Computed values

Formula & System & Method & Result \\
\hline
the product complex of the gas-phase ligand exchange W(CH3)3Br2 + Al(CH3)3 → W(CH3)4Br + Al(CH3)2Br & doublet & ωB97X-D3(BJ) & distance between the W and Br atoms whose bond is broken in the reaction 2.69 Å; Mayer bond order (MBO) of the W–Br bond cleaved during the reaction 0.51; distance between the Al and C atoms whose bond is broken in the reaction 3.85 Å; Mayer bond order (MBO) of the Al–C bond cleaved during the reaction 0.00; distance between the W and C atoms that become bonded in the reaction 2.12 Å; W-C MBO (bond formed on reaction) 1.15 \\
reaction of W(OH)2Br3 with H2O to form W(OH)3Br2 and HBr in the gas phase & - & ωB97X-D3(BJ) & W–Br interatomic distance for the bond that reacts in the first reactant 2.43 Å; Mayer bond order of the first reactant's reacting tungsten–bromine bond 1.08; Hirshfeld stockholder charge of the first reactant's tungsten atom 0.59 e; bond distance d(H–O) (reactant 2, reacting bond) 0.96 Å; Mayer bond index for the H-O bond that reacts in the second reactant 1.00 \\